Task: estimate the DFT-PBE result for ordered Cd$_{0.5}$Zn$_{0.5}$Se$_{0.5}$Te$_{0.5}$ [Pmm2].
Answer: density ρ 5.392 g/cm3, mean nearest-neighbor separation 2.612 angstrom, unit-cell parameter a 4.339 angstrom, b-axis length 4.388 angstrom, unit-cell parameter c 6.218 angstrom and mean Zn-site bond distance (CN = 4) 2.604 angstrom

Task: estimate the PBE+D3 result for Cu$_6$SnSb [Pmm2] (uniaxially strained by -1.5% along [001]).
Answer: near-Fermi-level density of states (DOS, window half-width ≈ 0.2 eV) 0.216 states/eV per atom and uniaxial stress (tension positive) -1.418 GPa